Simulation summary

Crystal; System; Functional; Remark; Thermochemical threshold energy at 0 K [eV]
electron-induced dipolar dissociation of gaseous GeOCl2 into Cl⁻ and GeOCl⁺; -; PBE0-D3(BJ)//ωB97X-D3(BJ); not checked against measurements; 9.30
the gas-phase dissociative electron attachment e⁻ + Si(vinyl)F3 → SiF3⁻ + C2H3; -; PBE0-D3(BJ)//ωB97X-D3(BJ); not checked against measurements; 2.17
the gas-phase dissociative ionization e⁻ + SeH(tBu) → SeH⁺ + tBu + 2 e⁻; -; ωB97M-V//ωB97X-D3(BJ); not checked against measurements; 12.25
electron-induced loss of a singly charged fluorine cation from gas-phase SiF2(NH2) leaving neutral SiF(NH2) and 2 free electrons; -; PBE0-D3(BJ)//ωB97X-D3(BJ); not checked against measurements; 21.97
gas-phase dissociative ionization e⁻ + InMe(nBu) → In(nBu)⁺ + CH3 + 2 e⁻; -; CCSD(T)//ωB97X-D3(BJ); not checked against measurements; 8.00
gas-phase dissociative ionization e⁻ + Co(NMe2) → Co + NMe2⁺ + 2 e⁻; -; PBE0-D3(BJ)//ωB97X-D3(BJ); "not checked against measurements; a ground state's spin is unsure; an electronic state is unsure; the ion is taken intact, though it has a lower isomer"; 10.87
gas-phase dissociative electron attachment e⁻ + HfMe(NMe2) → Hf(NMe2) + CH3⁻; -; r2SCAN-D4//ωB97X-D3(BJ); "not checked against measurements; the spin-orbit correction may lower a closed shell slightly too much"; 3.08
e + PtF4 → F + PtF3+ + 2e (dissociative ionization, gas phase); -; CCSD(T)//ωB97X-D3(BJ); "not checked against measurements; a ground state's spin is unsure"; 14.62
the gas-phase ion-pair formation e⁻ + SiH2(NCMe) → SiH2⁻ + MeCN⁺ + e⁻; NCMe: acetonitrile; PBE0-D3(BJ)//ωB97X-D3(BJ); not checked against measurements; 11.62
gas-phase dissociative electron attachment e⁻ + LaH(NHMe)2 → LaH(NHMe) + NHMe⁻; -; B2GP-PLYP-D3(BJ)//ωB97X-D3(BJ); not checked against measurements; 3.40
gas-phase dissociative ionization e⁻ + dmap → (CH3)2NCH2C(O)CH3 + H⁺ + 2 e⁻; parent molecule: 1-dimethylamino-2-propoxyl radical; PBE0-D3(BJ)//ωB97X-D3(BJ); not checked against measurements; 14.40
the gas-phase ion-pair formation e⁻ + SiCl2(CO) → SiCl(CO)⁺ + Cl⁻ + e⁻; -; PBE0-D3(BJ)//ωB97X-D3(BJ); not checked against measurements; 7.83
gas-phase dissociative electron attachment e⁻ + ZrCl(OMe) → ZrCl + OCH3⁻; -; r2SCAN-D4//ωB97X-D3(BJ); "not checked against measurements; a ground state's spin is unsure"; 3.60
gas-phase dissociative ionization e⁻ + Hf(NHMe)4 → Hf(NHMe)3⁺ + NHMe + 2 e⁻; -; PBE0-D3(BJ)//ωB97X-D3(BJ); not checked against measurements; 9.54
the gas-phase dissociative ionization e⁻ + RhFCl2 → RhCl2⁺ + F + 2 e⁻; -; B2GP-PLYP-D3(BJ)//ωB97X-D3(BJ); "not checked against measurements; a ground state's spin is unsure"; 12.82
the gas-phase dissociative ionization e⁻ + HSCH2CH2SH → CH2CH2SH⁺ (rearranged) + SH + 2 e⁻; parent molecule: 1,2-ethanedithiol; CCSD(T)//ωB97X-D3(BJ); not checked against measurements; 9.82
the gas-phase dissociative electron attachment e⁻ + GeCp(OH) → Ge(OH)⁻ + Cp; -; CCSD(T)//ωB97X-D3(BJ); not checked against measurements; 2.23
e + CH2Br → Br + CH2+ + 2e (dissociative ionization, gas phase); -; r2SCAN-D4//ωB97X-D3(BJ); not checked against measurements; 14.00
gas-phase electron-impact dissociative ionization LuH + e⁻ → Lu⁺ + H + 2e⁻; -; ωB97M-V//ωB97X-D3(BJ); not checked against measurements; 8.42
gas-phase ion-pair formation e⁻ + SnMeBr → SnMe⁺ + Br⁻ + e⁻; -; r2SCAN-D4//ωB97X-D3(BJ); not checked against measurements; 7.05
ion-pair process e⁻ + YCl3(CO) → [YCl3]⁻ + [CO]⁺ + e⁻ (gas phase); -; ωB97M-V//ωB97X-D3(BJ); not checked against measurements; 13.35
dissociative electron attachment to gas-phase ZrOBr2 yielding Br⁻ and ZrOBr; -; PBE0-D3(BJ)//ωB97X-D3(BJ); not checked against measurements; 1.11
electron-induced dipolar dissociation of gaseous ZrF4(CO) into F⁻ and ZrF3(CO)⁺; -; r2SCAN-D4//ωB97X-D3(BJ); not checked against measurements; 10.31
the gas-phase dissociative electron attachment e⁻ + Te(SiH3)2 → Te(SiH3)⁻ + SiH3; -; ωB97M-V//ωB97X-D3(BJ); not checked against measurements; 0.35
gas-phase dissociative ionization e⁻ + ScCl2(SMe) → ScCl(SMe) + Cl⁺ + 2 e⁻; -; r2SCAN-D4//ωB97X-D3(BJ); not checked against measurements; 18.43
the gas-phase dissociative electron attachment e⁻ + GeEtCl2 → GeCl2⁻ + C2H5; -; r2SCAN-D4//ωB97X-D3(BJ); not checked against measurements; -0.40
the gas-phase dissociative electron attachment e⁻ + Ti(iPr)Cl3 → TiCl3 + iPr⁻; -; PBE0-D3(BJ)//ωB97X-D3(BJ); not checked against measurements; 2.33
gas-phase dissociative electron attachment e⁻ + InMe2(tBu) → InMe2⁻ + tBu; -; r2SCAN-D4//ωB97X-D3(BJ); not checked against measurements; 0.68
the gas-phase dissociative ionization e⁻ + CoCp(CO)(N2) → CoCp(N2)⁺ + CO + 2 e⁻; -; ωB97M-V//ωB97X-D3(BJ); "not checked against measurements; far from the other functionals; a ground state's spin is unsure"; 7.71
e + NiOI → I + NiO+ + 2e (dissociative ionization, gas phase); -; B2GP-PLYP-D3(BJ)//ωB97X-D3(BJ); not checked against measurements; 10.94
electron-induced loss of a singly charged hydrogen cation from gas-phase ZrHF2 leaving neutral ZrF2 and 2 free electrons; -; ωB97M-V//ωB97X-D3(BJ); "not checked against measurements; a ground state's spin is unsure"; 16.72
gas-phase dissociative ionization e⁻ + EtSH → CH2CH2SH⁺ (rearranged) + H + 2 e⁻; parent molecule: ethanethiol; r2SCAN-D4//ωB97X-D3(BJ); not checked against measurements; 10.83